Q: What does r²SCAN give for Nb 3d core-level photoemission in Nb3B2 (space group No. 127) (reference: niobium, in space group 229)?
A: The XPS binding energy referenced to EF is 202.79 eV, the chemical shift of the core level is 0.49 eV, the initial-state contribution to the core-level shift is 0.25 eV and the final-state contribution to the core-level shift is 0.24 eV.

Task: estimate the HSE06 + SOC result for positive charge carriers (holes) in yttrium oxyfluoride (space group No. 62).
Answer: Seebeck coefficient (1e+18 cm⁻³ doping, 300 K) 696 uV/K, Seebeck coefficient (1e+19 cm⁻³ doping, 300 K) 499 uV/K, Seebeck coefficient (1e+20 cm⁻³ doping, 300 K) 310 uV/K and Seebeck coefficient (1e+21 cm⁻³ doping, 300 K) 173 uV/K